Simulation summary

BiSbTe$_3$ (P2/m, no. 10), interstitial hydrogen, ordered alloy / r²SCAN+rVV10 / Bader charge on H for defect charge state q = +1: -0.08 e / Bader charge on H for defect charge state q = -1: -0.31 e
interstitial hydrogen in an amorphous SiO$_2$ stack between TaN(001) electrodes, enriched by 4.0 O per nm², 3.2 Å into the electrode, measured from interface 1, 8.0×10¹³/cm² / GGA-PBEsol (remark: one site in one model) / net atomic charge of H from Bader analysis: -0.46 e